DFT results

1. InSeI (C2/m): PET-OMat-S+D3(BJ) (machine-learned potential) highest zone-center phonon frequency of the computed cell 213.7 cm-1
2. zinc lead telluride (Zn3PbTe4) (P-43m, cubic): DFT-r2SCAN highest zone-center phonon frequency of the computed cell 155.6 cm-1, energy of mixing ΔE_mix (reference states: ZnTe and PbTe, both in space group F-43m) 96.56 meV atom⁻¹
3. lithium rhodium oxide (Li3RhO4) (Cmmm, orthorhombic), +2% biaxial strain parallel to (010), zero out-of-plane strain: DFT-HSE06 highest zone-center phonon frequency of the computed cell 710.7 cm-1, largest atomic spin magnetic moment 0.992 μB, E_strained − E_unstrained 4.806 meV atom⁻¹, mean in-plane normal stress in the tension-positive convention 4.183 GPa
4. Cu2Ga2SeSTe2 (C2): DFT-HSE06 highest zone-center phonon frequency of the computed cell 311.0 cm-1, energy of mixing ΔE_mix (reference states: CuGaSTe and CuGaSeTe, both in space group I212121) -1.297 meV atom⁻¹